According to PBEsol on r2SCAN+rVV10 geometries, a free-standing (100) film of 5 cation layers cut from non-polar orthorhombic (Pbcn) Hf0.5Zr0.5O2 (indexed on a 4.9 × 5.7 × 5.2 Å cell, Hf and Zr in alternate planes, bare) (remark: not checked against measurements; it may have no barrier to the lower form; only metastable) has a surface energy γ (mean of both faces) of 1.86 J m⁻², a total energy relative to the bulk m-phase (P21/c) of 834.3 meV per cation and a size of the vacuum-level shift from one face to the other of 0.00 eV.